DFT results

r²SCAN gives CaN2 (I4/mmm) a theoretical bandgap of 0.00 eV. HSE06 gives Ba3Dy2O5Cl2 (I4/mmm) an electronic contribution to the dielectric constant of 3.49, a RI of 1.87, a birefringence of 0.015, a sub-gap reflectivity R of 0.092 and a clamped-ion polarisability of 26.4 Å³ per formula unit.